Calculated properties

BiAg<sub>2</sub>Mg<sub>2</sub>Sb (Imma, #74)
functional: HSE06
density of states within about 0.4 eV of the Fermi level: 0.138 states/eV per atom

NiCuP (F-43m, #216)
functional: HSE06
density of states within about 0.4 eV of the Fermi level: 0.446 states/eV per atom

Co2Ag2Cu (R3m)
functional: r²SCAN
density of states within about 0.4 eV of the Fermi level: 0.504 states/eV per atom
spin polarisation near the Fermi level: -48.62 %
largest spin moment on one atom: 2.021 μB

TiTa2NbC3 (R3m), neutral C vacancy (next to 3 Nb and 3 Ta), 28-atom cell
functional: r²SCAN
density of states within about 0.4 eV of the Fermi level: 0.511 states/eV per atom